First-principles data

interstitial H near the interface of Si3N4 on the polar faces of Al0.25Ga0.75N, 1.2 Å into the Al0.25Ga0.75N from interface 1, the metal face, (0001), of Al0.25Ga0.75N against Si3N4, bonded to 1 N at charge +1, bonded to 2 Al + 1 Ga at charge -1
functional: HSE06 hybrid DFT
remark: one site in one model; a metastable level; the H stays a proton, with its electrons on the stack's own atoms; this method missed its lab check
ε(+1/0) − E_VBM, Al0.25Ga0.75N: 3.69 eV
depth of the (+1/0) level below the Al0.25Ga0.75N conduction band minimum: 0.03 eV
(+1/0) charge transition level above the VBM of amorphous Si3N4: 2.94 eV
(+1/0) charge transition level below the CBM of amorphous Si3N4: 1.50 eV

H interstitial near where Al2O3 meets the (0001) face of Al0.25Ga0.75N, depth 3.8 Å in amorphous Al2O3 from interface 1 (Ga-polar (0001) Al0.25Ga0.75N/a-Al2O3), q = +1: bonded to 1 O, q = -1: bonded to 2 Al
functional: r2SCAN meta-GGA
remark: one site in one model; one charge is only metastable; its depth differs with its charge; the same calculation in HSE06 missed its lab check
ε(+1/0) − E_VBM, Al0.25Ga0.75N: 3.85 eV